Computed values

crystal & symmetry & functional & remark & bulk modulus K [GPa] \\
\hline
BiO6ScSr2 & P21/c & SevenNet-0 (machine-learned potential) & - & 121 \\
Cd3HgS5Zn & R3m & Stillinger-Weber (force field) & - & 70 \\
Mg3Zr4 & I4/mmm & EAM (force field) & - & 80 \\
BaGeP2 & I-42d & GGA-PBEsol & - & 51 \\
GaMgNiSr & R3m & SevenNet-l3i5 (machine-learned potential) & - & 47 \\
MgRh2Ta & P4/mmm & PBEsol+SOC & - & 131 \\
Mo2S5Se3Sn2 & Cm & PET-MAD-S 1.6+D3(BJ) (machine-learned potential) & - & 36 \\
BiCuSr & Cmcm & r²SCAN & - & 46 \\
Ca3Co4Ga2 & C2/m & PET-OMat-S (machine-learned potential) & - & 64 \\
CuFeO3 & R-3 & PET-OMat-S+D3(BJ) (machine-learned potential) & not the ground state & 182 \\
HfIr9Nb2 & P-3m1 & SevenNet-0 (machine-learned potential) & - & 295 \\
Mg2Pd2Ag9Au3 & Amm2 & EAM (force field) & - & 101 \\
FeRu5Sn6 & C2/m & PET-OMat-S (machine-learned potential) & - & 131 \\
CuSr2 & I4/mcm & PET-OMat-S (machine-learned potential) & - & 20 \\
ErScP2O8 & I-4m2 & MACE-MPA-0 (machine-learned potential) & - & 140 \\
Au4Cu3 & I4/mmm & GGA-PBEsol & - & 170 \\
Pt2Ti3V3 & R32 & GGA-PBEsol & - & 206 \\
AlC2InV4 & P-6m2 & GGA-PBEsol & - & 177 \\
CaMgSbI & R-3m & rVV10 & - & 25 \\
AsSbSr3 & Pmmn & GGA-PBEsol & - & 35 \\
LaSiZr & P4/nmm & PET-MAD-S 1.6 (machine-learned potential) & - & 59 \\
Cu2GeHgTe4 & Pmn21 & PET-OMAD-S+D3(BJ) (machine-learned potential) & - & 57 \\
Pd2Sc3 & P4/mmm & SevenNet-0 (machine-learned potential) & - & 83 \\
CuNi2Ru & P4/mmm & MACE-MPA-0 (machine-learned potential) & - & 188 \\
CoFe5MnNi5 & P4mm & SevenNet-0 (machine-learned potential) & - & 160 \\
Pd13Si2 & P-1 & MACE-MPA-0 (machine-learned potential) & - & 151 \\
SSeTe2Zn4 & I-4 & SG4 & - & 60 \\
Hf2NiPdSi2 & R3m & GGA-PBEsol & - & 161 \\
Nb3WMo4 & P4/mmm & PET-OMat-S (machine-learned potential) & - & 227 \\
Mg5NiPd4 & P4/mmm & MACE-MPA-0 (machine-learned potential) & doubtful: it relaxed to a cell whose proportions differ from the given one's by over 8% & 87 \\
Mn3ReSi4Sr4 & I-42m & GGA-PBEsol & - & 29 \\
SrAgO2 & P4/mmm & MACE-MPA-0 (machine-learned potential) & - & 82 \\